Calculated properties

GaAl2Sb2As (space group Imm2), (100) surface, 4.3 Å film | r2SCAN+D3(BJ) | electron affinity (EA) 3.64 eV